At the r²SCAN level, Ni6Cu5As (space group Immm) shows a Ni 3d PDOS per atom integrated over occupied states of 8.9, a band center ε_3d − EF of occupied Ni states of -1.67 eV, a Cu 3d PDOS per atom integrated over occupied states of 9.7, a band center ε_3d − EF of occupied Cu states of -2.85 eV, an As 4s PDOS per atom integrated over occupied states of 1.6 and a band center ε_4s − EF of occupied As states of -12.73 eV.
At the r²SCAN+rVV10 level, C10H12ClNO3 (space group P2_1, No. 4) shows a C 2p PDOS per atom integrated over occupied states of 2.7, a centroid of the occupied C 2p PDOS (E_VBM = 0) of -4.88 eV, a H 1s PDOS per atom integrated over occupied states of 0.7, a centroid of the occupied H 1s PDOS (E_VBM = 0) of -5.30 eV, an O 2p PDOS per atom integrated over occupied states of 4.7 and a centroid of the occupied O 2p PDOS (E_VBM = 0) of -3.26 eV.
According to r²SCAN+U, BaDyFe4O7 (barium dysprosium iron oxide) (space group P2_1, No. 4) has an O 2p PDOS per atom integrated over occupied states of 5.2 and a centroid of the occupied O 2p PDOS (E_VBM = 0) of -3.90 eV.
According to r²SCAN+rVV10, RaCeAgSe3 (space group Cmcm) has an Ag 4d PDOS per atom integrated over occupied states of 9.8, a centroid of the occupied Ag 4d PDOS (E_VBM = 0) of -4.72 eV, a Ce 5d PDOS per atom integrated over occupied states of 1.8, a Ce 4f PDOS per atom integrated over occupied states of 1.3, a centroid of the occupied Ce 4f PDOS (E_VBM = 0) of -0.22 eV and a Se 4p PDOS per atom integrated over occupied states of 4.9.